Computed values

crystal; symmetry; system; experimental value; method; remark; result
SiC; P6cc, hexagonal; -; SiC (α, wurtzite, P63mc): electron mass = 0.6 m_e; r²SCAN; -; average electron effective mass 0.45 m0
NbPt7B; P4/mcc; -; -; r2SCAN+rVV10; -; compression modulus 249 GPa
Hg9O2F14; P-3, trigonal; -; -; r2SCAN+rVV10; -; "shear elastic modulus 18 GPa; Young's modulus E 50 GPa"
PbCe2ThGe4O16; C222; (101) surface, on: anion; -; r²SCAN; -; E_ads(H) on an anion -1.93 eV
Sc3Co11B4 (scandium cobalt boride); P6/mmm, hexagonal; -; -; r²SCAN; the magnetic order is undecided; "largest atomic magnetic moment 1.97 Bohr magnetons; saturation magnetisation μ_0M_s 0.61 T; abs(P(EF)) 50 %; energy of the lowest non-ferromagnetic order relative to the ferromagnetic state 3 meV per magnetic atom"
TaNb2N3 (tantalum niobium nitride); P-62m, hexagonal; -; -; r²SCAN; -; volume per atom 11 Å3/atom
TiTa2N5 (titanium tantalum nitride); Cmcm, orthorhombic; (021)-oriented surface; -; r²SCAN; -; specific surface energy 0.2 J/m^2
CeCa2LiSeS3; Pnma, orthorhombic; -; -; r²SCAN; -; "mass density 3.65 g/cc; energy relative to the most stable decomposition products 45 meV atom⁻¹; cohesive energy Ec 4.83 eV/atom"
In3Al7Sb10 (indium aluminum antimonide); Cm, monoclinic; (150)-oriented surface; -; r2SCAN+rVV10; -; specific surface energy 0.6 J/m^2
CsAg2VO4 (cesium silver vanadium oxide); I-42m, tetragonal; -; -; r2SCAN+rVV10; -; average electron effective mass 0.97 m0
AgZn3GaS5 (silver zinc gallium sulfide); P1, triclinic; -; -; r²SCAN; -; "mass density 4.36 g/cc; energy relative to the most stable decomposition products 13 meV atom⁻¹; cohesive energy Ec 3.32 eV/atom"
MoTa7Sr16O24N7F; Pm, monoclinic; -; -; r²SCAN; -; "mass density 6.54 g/cc; energy relative to the most stable decomposition products 67 meV atom⁻¹; cohesive energy Ec 6.20 eV/atom"